crystal  space group  case  functional  vacuum work function [eV]
BaPd2Sn2  P4/nmm  (100) surface, 9.5 Å film  DFT (r2SCAN)  3.71